First-principles data

Formula; Functional; Nearest-neighbour distance to C at the preferred adsorption site [angstrom]; Vertical adatom height in the most favourable adsorption site, referenced to the clean surface's outermost atom [angstrom]; net Bader charge at the lowest-energy adsorption site [e]; Absolute Hirshfeld spin moment of the adatom at its most stable site [μ_B]
a single Co adatom on graphene under 3% of biaxial tension; r2SCAN+rVV10; 2.10; 1.46; 0.70; 1.51